crystal & system & functional & remark & activation barrier relative to the adsorbed state [eV] \\
\hline
amorphous SiO2 with 4.1 OH per nm² & etch step (*O)3SiF + HF(g) → (*O)2SiF2 + *OH (HF breaking the Si-O back bond), at a site where one Si atom starts bonded to F at 1.58, O at 1.60, O at 1.61, O at 1.63 Å, 1.45 nm² cell & HSE06-D3(BJ)//r2SCAN+rVV10 & r2SCAN+rVV10 missed its lab check on barriers; one patch of a glass that a learned potential made; one site of one small amorphous model; the reference surface relaxed to a lower form; the surface is metastable, as it has a lower form & 1.43 \\